We ran hybrid DFT (HSE06) on the point defect C<sub>O</sub> in a-Si<sub>33.33</sub>O<sub>66.67</sub> (mean over sites) (remark: this method missed its lab check; a learned potential made the glass; HSE06 spreads holes too much in silica; often inside a band) and found that its vertical charge transition level above the VBM, charge +1 to +2 is -0.72 eV, its vertical CTL (+1 → +2) depth from the CBM is 8.21 eV, its vertical charge transition level above the VBM, charge -1 to -2 is 8.00 eV and its vertical CTL (-1 → -2) depth from the CBM is -0.51 eV.
When the point defect V<sub>O</sub> in a-La<sub>40</sub>O<sub>60</sub> (mean over sites) is calculated with hybrid DFT (HSE06) (remark: this method missed its lab check; a learned potential made the glass; only 3 of 11 sites gave a value), the vertical charge transition level above the VBM, charge 0 to -1 is 4.71 eV and the vertical CTL (0 → -1) depth from the CBM is 0.04 eV.